RPBE predicts that diffusion of the pair of substitutional W and a vacancy on Si sites along the Σ5 (310)[001] symmetric tilt grain boundary in fluorite NiSi2 (remark: not checked against measurements; the defect's lowest form includes an antisite, and might come apart) has a segregation energy from the same defect in bulk NiSi2 (negative if bound) of -0.48 eV.